Computed values

We ran r2SCAN on the (010) face of tantalum zinc nitride Ta3ZnN [Cmcm] and found that its γ_surf is 2.81 J m-2.

When the (0001) face of nickel copper aluminum germanide Ni12Cu2Al13Ge2 [P-3m1] (no spin) is calculated with r2SCAN, the γ_surf is 0.79 J m-2.

We ran r²SCAN+U on the (010) face of potassium nickel tantalum oxide K3Ni2TaO6 [C2/m] and found that its γ_surf is 0.55 J m-2.

We ran r²SCAN+rVV10 on a (110)-oriented K2PbSnBr2Cl4 surface [P1] and found that its γ_surf is 0.22 J m-2.

We ran r2SCAN on the (010) surface of PbMg15Sb8N24 [P1] and found that its γ_surf is 1.05 J m-2.

When the (102) face of silver zinc indium sulfide AgZn2InS4 [I-42m] is calculated with r2SCAN, the γ_surf is 0.49 J m-2.

We ran r2SCAN on a (001)-oriented intermetallic Ti2MoAl surface [Pmma] and found that its γ_surf is 1.78 J m-2.

When the (111) surface of CaY3CuAu3Si4 [C2/m] is calculated with r2SCAN, the γ_surf is 1.21 J m-2.

We ran r2SCAN on a (14-50)-oriented intermetallic Th3Pt4 surface [R-3] and found that its γ_surf is 1.25 J m-2.

We ran r²SCAN+rVV10 on the (0001) face of cesium silver platinum selenide CsAgPt3Se4 [P6/mmm] and found that its γ_surf is 0.24 J m-2.

When a (001)-oriented Ba4La2Cu4Ta2O17 surface [P4/mmm] is calculated with r2SCAN, the γ_surf is 1.17 J m-2.

When a (110)-oriented intermetallic Fe7Co surface [Im-3m] is calculated with r2SCAN, the γ_surf is 2.56 J m-2.

We ran r2SCAN on a (051)-oriented BaSi3O7 surface [Ama2] (remark: may be polar) and found that its γ_surf is 1.49 J m-2.

We ran r2SCAN on the (021) face of lithium thorium zirconium telluride Li8Th3ZrTe12 [P2] (remark: perhaps lowered by a distortion) and found that its γ_surf is 0.34 J m-2.

When the (11-20) face of hafnium manganese arsenide HfMnAs2 [P3m1] is calculated with r2SCAN, the γ_surf is 0.89 J m-2.

We ran r²SCAN+rVV10 on the (001) face of calcium scandium oxide CaSc2O4 [Pnma] and found that its γ_surf is 1.39 J m-2.

We ran r2SCAN on the (001) surface of HfTa2N [P4/nmm] and found that its γ_surf is 2.02 J m-2.

We ran r²SCAN+rVV10 on a (001)-oriented CsPa3O2N4 surface [P4/mmm] and found that its γ_surf is 0.42 J m-2.

When a (100)-oriented Nb3Ge5As surface [C2] is calculated with r²SCAN+rVV10, the γ_surf is 1.60 J m-2.

We ran r2SCAN on a (010)-oriented K4RuSb3F24 surface [Pmmm] and found that its γ_surf is 0.16 J m-2.

When the (21-30) surface of Lu2O2S [P63/mmc] is calculated with r2SCAN, the γ_surf is 1.28 J m-2.

When the (120) face of copper oxide CuO2 [Pnnm] is calculated with r²SCAN+U+rVV10 (remark: may be polar), the γ_surf is 0.90 J m-2.

When a (210)-oriented intermetallic Ti2MnFe surface [Fm-3m] is calculated with r2SCAN, the γ_surf is 2.07 J m-2.

When a (12-32)-oriented K3Ca12Bi4Se3Br9 surface [R32] is calculated with r2SCAN, the γ_surf is 0.41 J m-2.

We ran r²SCAN+rVV10 on a (114)-oriented GaGe2Bi surface [I-42d] and found that its γ_surf is 0.75 J m-2.

We ran r2SCAN on the (102) surface of PtCu2Be9 [P-4m2] and found that its γ_surf is 2.38 J m-2.

We ran r2SCAN on a (10-10)-oriented intermetallic Sc2HfTaOs4 surface [R-3m] and found that its γ_surf is 3.04 J m-2.

We ran r²SCAN+rVV10 on the (01-12) face of (CS2)(S12) [R-3m] and found that its γ_surf is 0.13 J m-2.

We ran r2SCAN on the (101) face of zinc gold indium sulfide Zn14AuInS16 [I-42m] and found that its γ_surf is 0.53 J m-2.

We ran r2SCAN on a (112)-oriented SrNdScGeO6 surface [Pc] and found that its γ_surf is 1.30 J m-2.

When a (001)-oriented VO2Cl surface [P4/n] is calculated with r²SCAN+rVV10, the γ_surf is 0.21 J m-2.

We ran r2SCAN on the (105) face of magnesium titanium nitride MgTi4N5 [Immm] and found that its γ_surf is 1.40 J m-2.